r2SCAN run on Gd3Mg (space group I4/mmm) finished: atomic volume = 31.5 Å³ per atom